Simulation summary

When Nb2TiMo (Fm-3m) is calculated with PBEsol, the density of states within about 0.2 eV of the Fermi level is 1.451 states/eV per atom, the mean Fermi velocity is 4.487 10⁵ m/s, the shear modulus (Hill average) is 38.44 GPa, the Young's modulus (Hill average) is 107.9 GPa, the elastic constant C11 is 266.2 GPa and the elastic constant C12 is 145.1 GPa.
We ran r²SCAN+SOC on the iridium indium boride Ir2In2B (Immm) and found that its density of states within about 0.2 eV of the Fermi level is 0.307 states/eV per atom.
When the Fe-Zn compound Fe2Zn3 (P-3m1) is calculated with HSE06, the density of states within about 0.2 eV of the Fermi level is 0.382 states/eV per atom, the spin polarisation near the Fermi level is -18.91 % and the largest spin moment on one atom is 2.982 μB.
When the Ag-Cu-Sn compound AgCu2Sn2 (P-6m2) is calculated with PBEsol, the density of states within about 0.2 eV of the Fermi level is 0.363 states/eV per atom.
We ran PBEsol on Sn3Si6C (Imm2) (1 GPa) and found that its density of states within about 0.2 eV of the Fermi level is 0.135 states/eV per atom.
When the Hf-Ag-In compound HfAg2In (Fm-3m) is calculated with r²SCAN-L, the density of states within about 0.2 eV of the Fermi level is 0.363 states/eV per atom and the mean Fermi velocity is 6.920 10⁵ m/s.
When the zirconium carbide Zr3C2 (P-3m1) (-1.5% (11-20) biaxial strain) is calculated with PBEsol, the density of states within about 0.2 eV of the Fermi level is 0.471 states/eV per atom, the energy relative to the unstrained cell is 6.730 meV/atom and the mean in-plane stress, positive in tension is -4.851 GPa.
We ran rev-vdW-DF2 on the Ta-Nb-Ru compound Ta2NbRu (P4/mmm) and found that its density of states within about 0.2 eV of the Fermi level is 0.508 states/eV per atom and its mean Fermi velocity is 5.550 10⁵ m/s.
When the tin aluminum selenide SnAlSe (P4/nmm) is calculated with optPBE-vdW, the density of states within about 0.2 eV of the Fermi level is 0.384 states/eV per atom.
We ran optB86b-vdW on the Ba-Cu-Ga-Sn compound BaCuGaSn2 (I4mm) (lattice fixed to that of BaPtGaSn2) and found that its density of states within about 0.2 eV of the Fermi level is 0.347 states/eV per atom.
When the scandium iron oxide Sc3FeO (Pm-3m) is calculated with r²SCAN, the density of states within about 0.2 eV of the Fermi level is 0.944 states/eV per atom, the spin polarisation near the Fermi level is 40.80 % and the largest spin moment on one atom is 2.878 μB.
We ran PBEsol on the Cd-Ir-Au compound Cd3IrAu2 (P4/mmm) (remark: doubtful: it relaxed to a cell whose proportions differ from the given one's by over 8%) and found that its density of states within about 0.2 eV of the Fermi level is 0.405 states/eV per atom, its shear modulus (Hill average) is 29.93 GPa, its Young's modulus (Hill average) is 83.71 GPa, its elastic constant C11 is 177.8 GPa, its elastic constant C12 is 97.49 GPa and its elastic constant C13 is 133.2 GPa.
We ran HSE06 on the barium palladium telluride BaPdTe2 (I-4m2) and found that its density of states within about 0.2 eV of the Fermi level is 0.283 states/eV per atom and its mean Fermi velocity is 5.359 10⁵ m/s.
We ran BEEF-vdW on D019 WCo3 (P63/mmc) and found that its density of states within about 0.2 eV of the Fermi level is 0.626 states/eV per atom, its spin polarisation near the Fermi level is -26.36 % and its largest spin moment on one atom is 0.401 μB.
We ran PBEsol on the scandium nickel silicide ScNi2Si (P63/mmc) and found that its density of states within about 0.2 eV of the Fermi level is 0.519 states/eV per atom, its shear modulus (Hill average) is 77.65 GPa, its Young's modulus (Hill average) is 199.1 GPa, its elastic constant C11 is 295.3 GPa, its elastic constant C12 is 125.2 GPa and its elastic constant C13 is 86.12 GPa.
We ran LDA (VWN) on Sc2ZnSb (Amm2) and found that its density of states within about 0.2 eV of the Fermi level is 0.809 states/eV per atom and its mean Fermi velocity is 2.932 10⁵ m/s.
We ran SCAN on the Ti-Ru-Zn compound Ti2RuZn (P4/mmm) (+1% [001] uniaxial strain) and found that its density of states within about 0.2 eV of the Fermi level is 0.387 states/eV per atom and its mean Fermi velocity is 3.168 10⁵ m/s.
We ran HISS on the Mg-Zn compound MgZn5 (R32) and found that its density of states within about 0.2 eV of the Fermi level is 0.157 states/eV per atom.
When the Ru-Ni-Al compound Ru2NiAl3 (P-3m1) is calculated with mBEEF, the density of states within about 0.2 eV of the Fermi level is 0.218 states/eV per atom.
When the barium iridium zinc oxide Ba2IrZnO6 (Fm-3m) (6 GPa) is calculated with PBEsol (remark: not the ground state), the density of states within about 0.2 eV of the Fermi level is 0.416 states/eV per atom, the spin polarisation near the Fermi level is 31.17 % and the largest spin moment on one atom is 1.043 μB.
When BaSr2Zn (P4mm) is calculated with MS2, the density of states within about 0.2 eV of the Fermi level is 1.068 states/eV per atom.
We ran AM05 on the molybdenum tantalum vanadium carbide Mo2TaVC2 (Cm) and found that its density of states within about 0.2 eV of the Fermi level is 0.644 states/eV per atom.
When AlBAsSb (Pmm2) (+3% uniaxial strain along [001]) is calculated with r²SCAN, the density of states within about 0.2 eV of the Fermi level is 0.052 states/eV per atom, the energy relative to the unstrained cell is 7.723 meV/atom and the uniaxial stress, positive in tension is 4.005 GPa.
When the Ag-In-Sn compound AgIn2Sn (Cm) is calculated with HISS (remark: doubtful), the density of states within about 0.2 eV of the Fermi level is 0.410 states/eV per atom.
We ran TM on Ba2Zn2SiPb (P-6m2) and found that its density of states within about 0.2 eV of the Fermi level is 0.371 states/eV per atom.
When Sn2GePb7 (R3m) is calculated with WC, the density of states within about 0.2 eV of the Fermi level is 0.229 states/eV per atom.
When the Zn-Zr compound ZnZr3 (P63/mmc) is calculated with PBEsol (remark: doubtful: the average over energy may be far from the value at the Fermi level itself, and can even change the other way), the density of states within about 0.2 eV of the Fermi level is 1.184 states/eV per atom.
When AlHf4C2Te (P-6m2) is calculated with PBEsol, the density of states within about 0.2 eV of the Fermi level is 0.203 states/eV per atom.
We ran HSE03 on the lead tin niobium oxide Pb2SnNbO6 (R3m) and found that its density of states within about 0.2 eV of the Fermi level is 0.207 states/eV per atom.
When the Pt-Li compound Pt3Li2 (P-3m1) (lattice fixed to that of Pt3Ag2) is calculated with r²SCAN, the density of states within about 0.2 eV of the Fermi level is 0.316 states/eV per atom, the Drude plasma energy (mean over directions) is 7.166 eV, the Drude plasma energy (in the basal plane) is 8.757 eV, the Drude plasma energy (along c) is 0.832 eV, the resistivity times mean free path, ρλ (mean over directions) is 9.641 10⁻¹⁶ Ω m² and the resistivity times mean free path, ρλ (in the basal plane) is 6.474 10⁻¹⁶ Ω m².
When the Mg-Y-Au-Cd compound MgYAu2Cd2 (P-3m1) (+1% (0001) biaxial strain) is calculated with HSE06, the density of states within about 0.2 eV of the Fermi level is 0.400 states/eV per atom, the energy relative to the unstrained cell is 2.570 meV/atom and the mean in-plane stress, positive in tension is 1.922 GPa.
We ran PBEsol on MnAl (Pm-3m) (+2% biaxial strain in the (111) plane, other dimensions held) and found that its density of states within about 0.2 eV of the Fermi level is 1.077 states/eV per atom, its mean Fermi velocity is 2.488 10⁵ m/s, its spin polarisation near the Fermi level is -80.70 %, its largest spin moment on one atom is 1.870 μB, its energy relative to the unstrained cell is 11.69 meV/atom and its mean in-plane stress, positive in tension is 7.271 GPa. In the lab, unstrained MnAl (τ, P4/mmm) shows an ordered moment of 1.94 μB (for Mn).